Simulation summary

K2CrO3 [C2/c, monoclinic] was studied in HSE06, where its computed band-gap energy equals 3.5 eV.
La2GaSn8 [P4/mmm, tetragonal] was studied in r2SCAN, where its unscreened free-carrier plasma energy ħω_p equals 4.71 eV, its smallest principal value of unscreened ħω_p equals 3.71 eV, its first (lowest) plasmon energy equals 13.37 eV, its negative of the ratio of the real to the imaginary part of the permittivity at 633 nm equals 0.61, its α_s (opaque sample) equals 25 % and its luminous transmittance of a 10 nm thick film equals 16 %.
TlCrI4 [C2/c] was studied in r2SCAN+U+rVV10, where its distance to the convex hull equals 87 meV atom⁻¹, its density equals 4.73 g cm⁻³ and its E_form (SOC) equals -0.495 eV atom⁻¹.
Within r2SCAN, Tc8N [P-3m1, trigonal] is found to have an interband contribution to ε_2 at 3 eV of 39 and an interband contribution to ε_2 at 5 eV of 12.
Within r2SCAN+rVV10, K2PbUS4 [P2/m, monoclinic] is found to have a m_e* of 5.30 m₀.
K2MgNp3O12 [C2/m, monoclinic] was studied in HSE06, where its computed band-gap energy equals 2.8 eV.
K2HoBiS4 [P2/m, monoclinic] was studied in r2SCAN+rVV10, where its average volume per atom equals 26 Å³/atom.
La6Ag5Au [Cmmm, orthorhombic] was studied in r2SCAN, where its average volume per atom equals 28 Å³/atom.